Calculated properties

Calculations on an Y substitutional on Ge (Y_Ge) in α-quartz germanium(IV) oxide (space group P3121, no. 152) (charge 0, spin 1/2, about C1 symmetry, nucleus: Ge with 4 O at 1.73 to 1.81 Å, 1.81 Å from the atom with the most spin) with r²SCAN on HSE06 geometries (remark: a lower, rearranged state exists) yield a quadrupole coupling eQVzz/h of ⁷³Ge of -16.5 MHz and a net spin on the atom (in its Voronoi cell) of -0.010 electrons.
Calculations on the ligand transfer F* + BCl3 → Cl* + BFCl2, which hands Cl to a top Hf atom (originally bonded to 6 F; already with 2 Cl in place of as many F) on (100)-oriented HfF4 surface (1.52 nm² supercell) with r²SCAN+rVV10 (remark: other bonds change too) yield a zero-point correction to the activation barrier (from the adsorbed state) of -0.01 eV, a zero-point correction to the transition-state energy (relative to the separated reactants) of 0.01 eV and a zero-point correction to the reaction energy (from the separated reactants to the separated products) of 0.02 eV.
Calculations on near-interface Sb_Si in the SiO2/Si3N4 system (1.3 Å from interface 2 in a-SiO2, coordinated by 1 N and 3 O) with HSE (remark: one site in one model; this method missed its lab check) yield a vertical level above valence band of amorphous Si3N4 (charge +1 to 0) of 2.11 eV, a relaxation energy after the vertical transition (charge +1 to 0) of 1.82 eV and a mass-weighted displacement ΔQ between the charge states (+1/0) of 4.7 amu^½ Å.
With binary-encounter-Bethe (BEB) theory on Hartree-Fock orbitals with an ωB97M-V threshold, we obtain for gaseous HfCl2(OMe)2 (name: dichlorodimethoxohafnium) (remark: not checked against measurements) a total electron-impact ionization cross section at 12 eV of 0.125 Å² and a total electron-impact ionization cross section at 15 eV of 1.76 Å².
Calculations on the gas-phase ligand exchange Ru(CH3)Cp(CO)2 + AlCl3 → Ru(CH3)Cl(CO)2 + AlCpCl2 with ωB97X-D3(BJ) yield a transition-state entropy at 298 K and 1 bar (relative to the separated reactants, singlet path, step 1 of 2) of -172.0 J/(mol K) and a zero-point contribution to the transition-state enthalpy (relative to the separated reactants, singlet path, step 1 of 2) of -1.2 kJ/mol.
Calculations on a B–Mn defect pair (B_Ga–Mn_Ga) in wurtzite gallium mononitride (space group P63mc, no. 186) (lowest-energy configuration for each charge state) with HSE (remark: not checked against measurements) yield a transition level above valence band (0/-1) of 1.69 eV, a pressure coefficient of the transition level's height above the valence band (0/-1) of 20 meV/GPa and a pressure coefficient of the transition level's depth below the conduction band (0/-1) of 18 meV/GPa.
With PBEsol on HSE06 geometries, we obtain for a Ca–Cu defect pair (Ca_Hf–Cu_i) in monoclinic hafnium(IV) oxide (charge +2, spin 1/2, about C1 symmetry, nucleus: O with 2 Hf at 2.07 to 2.10 Å, 1 O at 2.30 Å and 1 Ca at 2.37 Å, with the most spin) an isotropic ¹⁷O hyperfine coupling a of -34.8 MHz, an axial ¹⁷O hyperfine coupling b (A∥ = a + 2b) of -65.7 MHz, a quadrupole coupling eQVzz/h of ¹⁷O of -6.85 MHz and a net spin on the atom (in its Voronoi cell) of 0.433 electrons.
Calculations on a C–Hf defect pair (C_Al–Hf_Al) in alpha-aluminum(III) oxide (charge +1, spin 1/2, about C3 symmetry, nucleus: O with 4 Al at 1.84 to 2.00 Å, 3.86 Å from the atom with the most spin, mean of 3 alike) with PBEsol on HSE06 geometries (remark: this charge is never the stable one) yield an isotropic ¹⁷O hyperfine coupling a of -7.98 MHz, an axial ¹⁷O hyperfine coupling b (A∥ = a + 2b) of -0.88 MHz, a quadrupole coupling eQVzz/h of ¹⁷O of 2.49 MHz and a net spin on the atom (in its Voronoi cell) of 0.006 electrons.
Calculations on CoAl (cobalt monoaluminide) (space group Pm-3m, no. 221) (under [110] uniaxial tensile stress) with RPBE (remark: past the first instability in r2SCAN) yield a true tensile stress (at 27.5% tensile strain) of 32.4 GPa and a true tensile stress (at 30% tensile strain) of 31.9 GPa.
Calculations on cyclo-CH(O)CHCHCHCHCH_ads at the Ir(100) surface with r²SCAN+rVV10//rev-vdW-DF2 (remark: the same calculation in rev-vdW-DF2 missed its lab check) yield a formation energy (against H2O(g), CH4(g) and H2(g)) of 5.18 eV.
With HSE06 + transition-state theory with r²SCAN prefactors, we obtain for O-site vacancy in amorphous quaternary In–Ga–Zn–O, In:Ga:Zn = 1:3:2 (model 1 (168 atoms/cell)) (remark: a learned potential made the glass; not checked against measurements; corrected for the glass's own relaxation) a log10 of the defect's diffusivity in cm²/s (charge +2, at 100 °C) of -22.5, a log10 of the defect's diffusivity in cm²/s (charge +2, at 200 °C) of -18.1, a log10 of the defect's diffusivity in cm²/s (charge +2, at 300 °C) of -15.2 and a log10 of the defect's diffusivity in cm²/s (charge +2, at 400 °C) of -13.2.
Calculations on an O atom (bonded to 2 Ga and 1 Zn at 1.83 to 2.18 Å) in amorphous Ga-Zn-O with Ga:Zn = 1:1 (quenched sample no. 4, free of defects) with LAK on r²SCAN geometries (remark: such values missed their lab check; a learned potential made the glass) yield a quadrupole coupling C_Q of ¹⁷O of -5.51 MHz.